{"compound": "TaRhNi2", "space_group": "I-4m2, tetragonal", "method": "PBEsol", "elastic Debye temperature θD [K]": 398.9}
{"compound": "CsKAuP", "space_group": "P21/m, monoclinic", "method": "PET-OMat-S (machine-learned potential)", "elastic Debye temperature θD [K]": 90.40}